Computed values

compound, symmetry, case, method, result
BN, F-43m, "recoiling N atom, bonded to 4 B, 184-atom cell at 0 K, kicked about 3° off [-1-1-1], 3° from pointing at a bonded neighbour, on a line that passes 0.1 Å from the B atom 1.6 Å ahead", r2SCAN molecular dynamics, peak displacement of the struck atom (32.6 eV recoil) 0.82 Å; peak displacement of the struck atom (35.7 eV recoil) 0.84 Å; peak displacement of the struck atom (42.8 eV recoil) 0.89 Å; peak displacement of the struck atom (51.4 eV recoil) 0.94 Å; peak displacement of the struck atom (61.6 eV recoil) 0.98 Å; peak displacement of the struck atom (74 eV recoil) 1.03 Å
WS2, -, "knocked-on sulfur atom, 2H, 3-fold W-coordinated PKA, 150 atoms, T = 0 K, r2SCAN+rVV10 lattice constants, PKA direction [-0.11 -0.89 1 -0.55] at 104° to a bond, impact parameter 1.1 Å on the S atom 4.7 Å ahead", r2SCAN molecular dynamics, peak displacement of the struck atom (17.2 eV recoil) 5.57 Å
HfO2, -, "knocked-on oxygen atom, baddeleyite-type monoclinic phase with a < b < c and β = 99°, 192-atom cell, T = 0 K, primary knock-on atom bonded to 3 Hf, launched ~3° off [100] and 34° from head-on with a bonded neighbour, aimed to miss the O atom 2.8 Å ahead by 1.1 Å", r2SCAN molecular dynamics, peak displacement of the struck atom (29.7 eV recoil) 5.02 Å
SiGe, F-43m, "recoiling Si atom, bonded to 4 Ge, 144-atom cell at 0 K, kicked along [-1 0.15 0.55], 46° from pointing at a bonded neighbour, on a line that passes 1.1 Å from the Ge atom 4.5 Å ahead", r2SCAN molecular dynamics, peak displacement of the struck atom (20.6 eV recoil) 3.50 Å; peak displacement of the struck atom (24.8 eV recoil) 3.44 Å; peak displacement of the struck atom (27.1 eV recoil) 3.40 Å; peak displacement of the struck atom (29.7 eV recoil) 3.35 Å; peak displacement of the struck atom (35.7 eV recoil) 3.41 Å; peak displacement of the struck atom (42.8 eV recoil) 3.48 Å
AlF3, -, "knocked-on aluminum atom, α-AlF3, CN = 6 (F), 176 atoms, 0 K, knock-on along the Miller–Bravais direction [0.3 0.7 -1 0.59], 9° from the closest bond, miss distance 0.3 Å to the F atom 1.8 Å in front", r2SCAN molecular dynamics, peak displacement of the struck atom (42.8 eV recoil) 2.09 Å; peak displacement of the struck atom (51.4 eV recoil) 2.70 Å; peak displacement of the struck atom (61.6 eV recoil) 3.06 Å; peak displacement of the struck atom (67.5 eV recoil) 3.25 Å; peak displacement of the struck atom (74 eV recoil) 3.43 Å
ordered In0.5Ga0.5As, -, "knocked-on gallium atom, CuAu-ordered zinc blende, PKA bonded to 4 As, 144-atom supercell, 0 K, recoil along [0.33 -1 -0.5], 25° from the nearest bond direction, impact parameter 1.0 Å to the As atom 2.3 Å ahead", r2SCAN molecular dynamics, peak displacement of the struck atom (17.2 eV recoil) 3.26 Å; peak displacement of the struck atom (20.6 eV recoil) 3.54 Å; peak displacement of the struck atom (22.6 eV recoil) 3.71 Å; peak displacement of the struck atom (24.8 eV recoil) 4.95 Å